monoclinic Sc2InGaS6 (#8) was studied in LDA, where its E_f equals -1.39 eV/atom. body-centered cubic ruthenium was studied in LDA, where its D(E) averaged from about 0.2 eV below to about 0.2 eV above E_F equals 1.891 states/eV per atom and its average Fermi velocity equals 3.825 10⁵ m/s. Within PBE, tetragonal BaYAs (#139) (biaxial ε_∥ = +1%, (110) plane) is found to have an a of 4.471 Å, a lattice parameter c of 17.76 Å, a D_calc of 5.634 g/cm³, a mean NN distance of 2.963 Å, a shortest As–X distance (X in the first shell) of 2.875 Å and a maximum distance from As to its first-shell neighbors of 3.510 Å. Within PBEsol, yttrium orthoaluminate perovskite (uniaxially strained by -1% along [001]) is found to have a maximum distance from Y to its first-shell neighbors of 2.575 Å and a mean lateral strain ε_lat of 0.302 %. Within PBE, orthorhombic Ni2Ag3Sn2 (#62) is found to have an average volume per atom of 17.4 Å3/atom. MgZnTe2 (Cm) was studied in mBJ, where its average electron effective mass equals 0.22 m_0. trigonal NbBiBr (#156) was studied in PBE+D3(BJ), where its D_calc equals 8.736 g/cm³, its mean NN distance equals 2.777 Å, its a equals 3.300 Å, its lattice parameter c equals 7.696 Å and its average nearest-neighbor distance at the 3-coordinate Bi site equals 3.069 Å. An isolated sheet of SnZnSSe was studied in PBE, where its E_f equals -0.38 eV/atom.